| Formula | Space group | Case | Functional | Remark | Result |
|---|---|---|---|---|---|
| Mo-Pt-Ni compound MoPtNi$_{4}$ | F$\bar{4}$3m | - | r2SCAN+rVV10 | - | density of states within about 0.4 eV of the Fermi energy 0.945 states/eV per atom |
| Fe-Sn compound Fe$_{5}$Sn$_{7}$ | I4mm | tin-site cadmium (site 1 of 3), 1 out of 21 | r²SCAN | - | density of states within about 0.4 eV of the Fermi energy 0.502 states/eV per atom; degree of spin polarisation around E$_{F}$ -16.92 %; net μ$_{spin}$ per cell 36.67 μ_B; largest atomic spin magnetic moment 2.741 μ_B |
| Ti-Sn compound Ti$_{3}$Sn | Pm$\bar{3}$m | - | r2SCAN+rVV10 | - | density of states within about 0.4 eV of the Fermi energy 1.342 states/eV per atom |
| W-Fe-Al compound WFe$_{2}$Al | P4/mmm | - | GGA-PBEsol | - | density of states within about 0.4 eV of the Fermi energy 0.882 states/eV per atom |
| Ni$_{4}$Pt$_{2}$Co$_{2}$Si$_{3}$Ge | I4mm | - | SOGGA | - | density of states within about 0.4 eV of the Fermi energy 0.705 states/eV per atom |
| PdPtAg7 | P-6 | - | vdW-DF3-opt1 | - | density of states within about 0.4 eV of the Fermi energy 0.348 states/eV per atom |
| Y5Sc4In4 | P-1 | Ti substituting for Sc, 1 in 8 | GGA-PBEsol | - | density of states within about 0.4 eV of the Fermi energy 1.126 states/eV per atom |
| Ti-Cr-Rh compound Ti$_{2}$CrRh | P4/mmm | neutral titanium vacancy, 32-atom supercell | r2SCAN+rVV10 | - | density of states within about 0.4 eV of the Fermi energy 0.594 states/eV per atom; degree of spin polarisation around E$_{F}$ -56.94 %; net μ$_{spin}$ per cell 10.28 μ_B; largest atomic spin magnetic moment 2.237 μ_B |
| Bi$_{3}$Y$_{6}$TeSe$_{2}$ | C2/m | - | r2SCAN+SOC | - | density of states within about 0.4 eV of the Fermi energy 0.421 states/eV per atom |
| B11 TiAu | P4/nmm | Bi substituting for Au, 12.5% Bi | HSE | - | density of states within about 0.4 eV of the Fermi energy 0.396 states/eV per atom |
| hafnium niobium titanium carbide HfNbTi$_{3}$C$_{5}$ | R3m | titanium-site zirconium (site 3 of 3), 1 out of 12 | GGA-PBEsol | - | density of states within about 0.4 eV of the Fermi energy 0.230 states/eV per atom |
| Ni-Au-Cu compound NiAu$_{5}$Cu$_{6}$ | Cmmm | neutral gold vacancy (site 3 of 3), 36-atom supercell | GGA-PBEsol | - | density of states within about 0.4 eV of the Fermi energy 0.366 states/eV per atom |
| Ti-Pt-Sn compound Ti$_{6}$PtSn$_{2}$ | P$\bar{6}$2m | neutral platinum antisite on the titanium site (14-fold site), 27-atom supercell | r²SCAN | - | density of states within about 0.4 eV of the Fermi energy 0.962 states/eV per atom |
| Ba-Mg-Ag compound BaMg$_{2}$Ag$_{4}$ | I4/mmm | magnesium-site calcium, 1 out of 8 | HSE | - | density of states within about 0.4 eV of the Fermi energy 0.353 states/eV per atom |
| titanium silicide Ti$_{2}$Si$_{3}$ | Fmmm | neutral silicon vacancy (site 1 of 2), 30-atom supercell | LDA | - | density of states within about 0.4 eV of the Fermi energy 0.522 states/eV per atom |
| Ni-Au-Ga compound Ni$_{2}$AuGa | P4/mmm | gallium-site lead, 1 out of 8 | HSE | doubtful: the average over energy may be far from the value at the Fermi level itself, and can even change the other way | density of states within about 0.4 eV of the Fermi energy 0.197 states/eV per atom |
| fcc NpH$_{2}$ | - | - | r2SCAN+SOC | not the ground state | density of states within about 0.4 eV of the Fermi energy 0.789 states/eV per atom; largest atomic spin magnetic moment 3.251 μ_B; maximum absolute local orbital moment 1.464 μ_B |
| cubic Laves phase Cr$_{2}$Ti | - | titanium-site vanadium, 1 out of 8 | HSE | - | density of states within about 0.4 eV of the Fermi energy 0.376 states/eV per atom |
| strontium iron iridium silicide Sr$_{4}$Fe$_{3}$IrSi$_{4}$ | P$\bar{4}$m2 | neutral iron vacancy (site 1 of 3), 24-atom supercell | HSE | - | density of states within about 0.4 eV of the Fermi energy 0.514 states/eV per atom |
| Ti-Fe-Al compound TiFe$_{2}$Al$_{5}$ | I4/mmm | aluminum-site cadmium (13-fold site), 1 out of 20 | GGA-PBEsol | - | density of states within about 0.4 eV of the Fermi energy 0.820 states/eV per atom; degree of spin polarisation around E$_{F}$ -34.71 %; net μ$_{spin}$ per cell 7.521 μ_B; largest atomic spin magnetic moment 1.521 μ_B |
| tin germanide SnGe$_{2}$ | I4$_{1}$/amd | tin-site indium, 1 out of 10 | r²SCAN | - | density of states within about 0.4 eV of the Fermi energy 0.153 states/eV per atom |
| TiAl3-type Pd3In | I4/mmm | Tl substituting for In, 1 in 8 | HSE | - | density of states within about 0.4 eV of the Fermi energy 0.288 states/eV per atom |
| PtB | Fmmm | - | HSE | - | density of states within about 0.4 eV of the Fermi energy 0.083 states/eV per atom |
| calcium lanthanum copper silicide Ca$_{2}$LaCu$_{4}$Si$_{4}$ | Immm | - | r²SCAN | - | density of states within about 0.4 eV of the Fermi energy 0.413 states/eV per atom |